Simulation summary

* Tl3La2NpTe6 (C2/m, monoclinic), neptunium-237 Mössbauer spectra: r2SCAN+rVV10 Np isomer shift δ (vs. NpAl2) 24 mm/s
* Na2NpF6 (P321), 237Np Mössbauer spectrum: r2SCAN Np isomer shift δ (vs. NpAl2) -4 mm/s
* Ag3NpI2Br6 (C2/m, monoclinic), neptunium-237 Mössbauer spectra: r2SCAN Np isomer shift δ (vs. NpAl2) -1 mm/s
* Fr3NpF7 (Cm, monoclinic), neptunium-237 Mössbauer spectra: r2SCAN Np isomer shift δ (vs. NpAl2) -6 mm/s
* Cs2K3NpS6 (C2/m, monoclinic), neptunium-237 Mössbauer spectra: r2SCAN+rVV10 Np isomer shift δ (vs. NpAl2) -48 mm/s
* Cs2MgNp2S6 (C2/m), 237Np Mössbauer spectrum: r2SCAN+rVV10 Np isomer shift δ (vs. NpAl2) -4 mm/s
* NpP2O6F2 (C2/m, monoclinic), neptunium-237 Mössbauer spectra: r2SCAN+rVV10 Np isomer shift δ (vs. NpAl2) -8 mm/s
* Ba2NpNbO6 (C2/m, monoclinic), neptunium-237 Mössbauer spectra: r2SCAN Np isomer shift δ (vs. NpAl2) 18 mm/s